open-framework silicon (Si24); r2SCAN meta-GGA (remark: without LO-TO splitting); maximum zone-center phonon frequency (no LO-TO splitting) 536 cm^-1 [lab value: Si (Fd-3m): highest zone-centre phonon 520 cm⁻¹ (Raman scattering)]
BaAl2HfO6 [R32, rhombohedral]; DFT (PBEsol); average electron effective mass 0.50 m0
Na2EuCP2 [P21/c]; PBE+U; magnetization M 0.00 μB/atom
molybdenum disulphide (MoS2), two-dimensional crystal; Stillinger-Weber (force field); average in-plane Young's modulus Y_2D 97.71 N/m
ordered ZnSe0.5Te0.5 [P3m1, trigonal], [11-20], [1-100] shear strain component = +1.5%; DFT-LDA; calculated band-gap energy 0.20 eV [lab value: unstrained ZnSe0.5Te0.5 (alloy, F-43m): band gap 2.12 eV]
Al2Cu [Immm]; DFT (PBEsol); electronic DOS in a window of about ±0.2 eV centered on the Fermi energy 0.347 states/eV per atom; average Fermi velocity 10.80 10⁵ m/s
tin(IV) sulfide (SnS2), two-dimensional crystal; HSE06@PBE; calculated direct gap E_g,dir 2.616 eV
ordered WS0.5Se1.5 [Pmn2_1, orthorhombic], (001)-plane biaxial strain: -1.5%; PBE+D3(BJ); lowest optical phonon frequency at Γ (imaginary shown as negative) 27.50 cm^-1